Computed values

MoNbO4(100) slab (space group #119), t_film = 7.9 Å by rMS-RPBEl => WF 3.5 eV
ZnCuTi4(110) slab (space group #123), t_film = 10.3 Å by DFT-LDA => WF 4.1 eV